DFT results

Crystal; Space group; System; Theory; Remark; Result
a-In-Zn-O (cation ratio In:Zn = 1:1); -; "Zn atom (bonded to 4 O; 2.97 Å from the defect) at an O vacancy with one H 4.6 Å away (charge -1; as H on metal; the missing O was bonded to 3 In and 1 Zn; the metals nearest to the vacant site are In at 1.7 Å, In at 2.3 Å, In at 2.5 Å, In at 2.5 Å and Zn at 3.5 Å)"; DFT-r2SCAN; "not checked against measurements; a learned potential made the glass; it may ionize in a larger cell; metals trap two of the electrons, and in HSE06 such forms are almost never as stable as charge +1; without the cell's charged background, about 0.2 eV higher per unit of positive charge; with the core hole its sign may differ"; "Zn 1s binding energy shift in the initial-state approximation, relative to the Zn mean in the pristine film -0.20 eV; initial-state chemical shift of the Zn 1s XPS binding energy from the same atom's defect-free value 0.07 eV"
(101)-oriented α-cristobalite SiO₂ with a single-silanol surface concentration of 4.9 × 10¹⁴ cm⁻²; -; "C atom (in C5H7CuO2; bonded to 3 H and C; one of 2 alike) of the adsorbed product of the step O-H* + Cu(acac)2 → O-Cu(acac)* + Hacac, coverage 0.61 per nm²"; PBEsol ΔSCF on r2SCAN+rVV10 geometries; "not checked against measurements; the product may have lower forms"; carbon 1s core-electron binding energy shift (ΔCEBE) from C bonded to 4 H in gaseous CH₄ 0.02 eV
monoclinic hafnium oxide; P2₁/c; Ba–vacancy complex (Ba_Hf–Vac_O), charge -1, spin 1/2, on the O site with 3 Hf at a mean 2.08 Å, about C1 symmetry, nucleus: Hf with 6 O at 1.99 to 2.24 Å, 3.59 Å from the atom with the most spin; DFT-HSE06; "hardly checked against measurements for such a metal; the orbital term is left out, and may be large; the isotropic part lacks core polarization"; "hafnium-177 hyperfine interaction tensor eigenvalue closest to zero 115 MHz; ¹⁷⁷Hf A-tensor eigenvalue of intermediate magnitude 117 MHz; principal component of A(¹⁷⁷Hf) with the largest absolute value 152 MHz"
lone Nb adatom on stepped Ti(0001) at the B step (triangular microfacet); -; -; RPBE; "the same calculation in r2SCAN+rVV10 missed its lab check on metal adatoms; the adatom is metastable, as it's lower once it enters or rearranges the surface"; adsorption energy at the base of the step, with respect to an isolated atom (negative means binding) -5.921 eV
substitutionally Nb-doped MgZnO₂ (Pmc21), Nb_Zn on 3.12% of the Zn sites, 6.6×10²⁰ cm⁻³; -; ordered alloy, periodic array of neutral dopants, at the undoped r2SCAN lattice, no spin-orbit coupling; TASK on r2SCAN geometries; the same calculation in HSE06 missed its lab check; computed energy gap change due to doping, between the band edges of host character -0.042 eV
the reaction Ir(CH2CHCHCH2)(Cp)* → Ir(CH2CHCCH2)(Cp)* + H* on Ir(211) precovered with 7.7 CO per nm²; -; 1.82 nm² cell; optB88-vdW//rev-vdW-DF2; the same calculation in rev-vdW-DF2 missed its lab check on clean surfaces' barriers; "transition-state energy relative to the adsorbed reactant 0.99 eV; transition-state energy relative to the gas-phase reactant -1.96 eV"
bond scission of adsorbed SiHCl₂ that gives SiHCl* and Cl* on rhodium (100); -; -; rev-vdW-DF2; further bonds break past the saddle; "Si–Cl distance in the transition state, breaking bond 2.38 Å; abs(ν_imag) at the TS, rigid slab 65 cm⁻¹; net atomic Bader charges summed over the adsorbate in the transition state 0.14 e; zero-point vibrational energy correction to the forward reaction barrier -0.01 eV"
zinc-blende gallium arsenide; F4̄3m; Zn–vacancy complex (Zn_Ga–Vac_As), net spin 1 μB at charge +1 and 0 μB at charge 0, in a metastable form at charge 0; HISS; "one charge is never the lowest (negative U); one vibration describes it poorly; from an extrapolated curve; such barriers missed their lab check, and real ones can be far lower"; hole capture barrier from Marcus theory (initial charge state 0) 0.05 eV
reaction Al(N(CH3)2)2(iPr-amd)* → Al(N(CH3)2)(iPr-amd)* + N(CH3)2* on Al/Cu-terminated θ-CuAl2(101); -; iPr-amd: N,N'-diisopropylacetamidinate; rev-vdW-DF2; this method puts whole depositions too far uphill; reaction energy for separately adsorbed reactants and products -0.65 eV
beta-silicon nitride; -; Ge–Hf complex (Ge_Si–Hf_Si), charge -1, spin 1/2, about C1 symmetry, nucleus: Si with 4 N at 1.65 to 1.75 Å, 3.06 Å from the atom with the most spin; DD-PBE0 on HSE06 geometries; "this charge is never the stable one; the isotropic part lacks core polarization"; "²⁹Si isotropic hf coupling (A_xx + A_yy + A_zz)/3 -61.1 MHz; anisotropic ²⁹Si hyperfine constant b (A∥ = a + 2b) -2.98 MHz"
the reaction CoCp(CO)2* → Co(cyclo[CCHCHCHCH])(CO)2* + H* on Si-terminated CoSi2(111) precovered with 6.1 Co per nm²; -; 1.49 nm² cell; optB88-vdW//rev-vdW-DF2; "the same calculation in rev-vdW-DF2 missed its lab check on clean surfaces' barriers; an adsorbed state may be short-lived; it may split as it lands"; transition-state energy relative to the adsorbed reactant 0.74 eV
Si₂H₆* → SiH₃SiH₂* + H* on Cl-precovered, Si-terminated NiSi₂(111) (9.5 Cl/nm²); -; 1.15 nm² cell; harmonic transition-state theory on RPBE//rev-vdW-DF2; "the surface itself rearranges; the layer rearranges into a higher form than its reference, and a lower one may exist; the reactant is unbound in this method, so this means little"; "log10 of the forward rate constant in s⁻¹ at 200 °C -15.5; log10 of the forward rate constant in s⁻¹ at 300 °C -10.8; log10 of the forward rate constant in s⁻¹ at 400 °C -7.5"
MoO2(acac)2 adsorbed on Mo(321) precovered with 5.4 CH3 per nm²; -; 1.67 nm² cell, acac: acetylacetonate; rev-vdW-DF2; "this method missed its lab check on clean surfaces; the layer rearranges into a higher form than its reference, and a lower one may exist; an adsorbed state may be short-lived; the search may have missed a lower arrangement of the layer; it binds differently on the clean surface"; change in adsorption energy relative to the clean surface (positive = weaker binding) 2.36 eV
Be-doped wurtzite ZnO with Be on 8.33% of cation sites; -; (0001) film at +3% biaxial strain, one quasi-random Zn44Be4O48 cell, lowest unconstrained path found for polarization reversal in 48 formula units; DFT (LDA); not checked against measurements; barrier height for polarization switching 50.2 meV per formula unit
4H-silicon carbide; P6₃mc; Be–Cl complex (Be_Si–Cl_C), 4H polytype, charge +1, on the C site with 4 Si at 1.89 Å and the Si site with 4 C at 1.89 to 1.90 Å; DFT-r2SCAN; such values missed their lab check; "initial-state contribution to the C 1s XPS binding-energy shift from the pristine crystal, averaged over 2 atoms 2.2 Å from the defect centre -0.49 eV; initial-state C 1s BE shift vs. pristine bulk (one atom, 2.3 Å from defect center) -0.49 eV; initial-state contribution to the Si 2p XPS binding-energy shift from the pristine crystal, averaged over 2 atoms 2.8 Å from the defect centre 1.33 eV; initial-state Si 2p BE shift vs. pristine bulk (one atom, 2.9 Å from defect center) 1.38 eV; initial-state contribution to the Si 2p XPS binding-energy shift from the pristine crystal, averaged over 4 atoms 3.1 Å from the defect centre 0.15 eV; initial-state contribution to the C 1s XPS binding-energy shift from the pristine crystal, averaged over 2 atoms 3.3 Å from the defect centre 0.67 eV"
Ga₂O₃ in the amorphous phase; -; O atom (neighbours Ga at 1.85 Å (which has 4 O), Ga at 1.86 Å (4 O), Ga at 1.92 Å (5 O)), defect-free, quenched sample 5, 1 eV broadening, energy scale calibrated to ZnO's measured peak; LAK with a full core hole on r2SCAN geometries; "such values missed their lab check; a learned potential made the glass"; "oxygen K-edge XAS onset (0.25 Mb cross-section threshold) 533.11 eV; O K-edge XAS intensity-weighted average energy (IWAE, 528–548 eV) 538.74 eV; X-ray absorption peak energy E_p (O K edge, 1st of 2 peaks) 534.7 eV; E_peak (O K-edge XAS, 2nd of 2 peaks) 538.5 eV"